First-principles data

DFT-r2SCAN gives a Ga atom (bonded to 4 O; to 5 O without the defect; 3.91 Å from the defect) at an O vacancy holding one H (charge -1; as H on metal; the missing O was bonded to 3 Ga; nearest metals Ga at 1.8 Å, Ga at 1.8 Å, Ga at 1.9 Å, Zn at 3.6 Å and Ga at 3.6 Å) in amorphous gallium-zinc oxide (5:1 Ga:Zn) (remark: not checked against measurements; a learned potential made the glass; metals trap two of the electrons; without the cell's charged background, about 0.2 eV higher per unit of positive charge; with the core hole its sign may differ) an initial-state Ga 1s binding-energy shift (relative to its element's mean in the defect-free film) of -0.02 eV and an initial-state Ga 1s binding-energy shift (relative to the same atom without the defect) of -0.04 eV. HISS predicts that the (La_Al–v_O) defect complex in sapphire (Al2O3) (net spin moment: 1 μB for charge -1, 0 μB for charge -2) (remark: the spin is unsure) has a mass-weighted displacement ΔQ between the charge states (-1/-2) of 1.77 amu^½ Å and a largest displacement of an atom between the charge states (-1/-2) of 0.16 Å. optB88-vdW//rev-vdW-DF2 predicts that AlH(dmap) adsorbed on Al/Cu-terminated η2-CuAl(001) (axes b < c < a) (dmap: 1-dimethylamino-2-propoxide) (remark: the same calculation in rev-vdW-DF2 missed its lab check) has a formation energy (against Al(s), CH4(g), H2O(g), NH3(g) and H2(g)) of 1.19 eV. r²SCAN + one-dimensional multiphonon theory with HSE06 coupling predicts that the point defect Mo_Si in 3C-SiC [F-43m] (net spin moment: 1 μB for charge +1, 2 μB for charge 0) (remark: other routes probably dominate; such values missed their lab check badly, and real capture can be far faster) has a direct multiphonon capture cross-section at 300 K (electron capture at charge +1) of 1e-21 cm².